Simulation summary

monoclinic La₇YO₁₂ [Pm, monoclinic], +0.8% biaxial strain in the (001) plane
functional: DFT-PBEsol
volume: 15.3 Å³ per atom

hexagonal HfCo₇ [P-6m2, hexagonal]
functional: MACE-MPA-0 (machine-learned potential)
volume: 12.0 Å³ per atom

trigonal PdV₇Ge₄ [P-3m1, trigonal]
functional: MACE-MPA-0 (machine-learned potential)
volume: 13.8 Å³ per atom

chalcopyrite ZnSiAs₂ [I-42d, tetragonal], +3.6% uniaxial strain along [001]
functional: DFT-HSE06
volume: 21.9 Å³ per atom

tetragonal Co₄Pd₄PtCu₄ [I4/m, tetragonal]
functional: EAM (force field)
volume: 12.9 Å³ per atom

tetragonal Sc₂Bi₂TeSe [P4mm, tetragonal]
functional: r²SCAN+rVV10
volume: 25.9 Å³ per atom

orthorhombic La₂MgN₃ [Immm, orthorhombic]
functional: DFT-PBEsol
volume: 15.6 Å³ per atom

rhombohedral Ag₂SnCl₆ [R-3, rhombohedral], -3% biaxial strain in the (0001) plane
functional: rev-vdW-DF2
volume: 23.3 Å³ per atom